SrPdPt2Ge2 [P-3m1, No. 164] / r2SCAN / interband ε2 (3 eV): 8.8 / interband ε2 (5 eV): 6.5
La2I3Cl3 [P-6] / r2SCAN+rVV10 / mean Bader charge (La): 2.00 e / mean Bader charge (I): -0.58 e / mean Bader charge (Cl): -0.75 e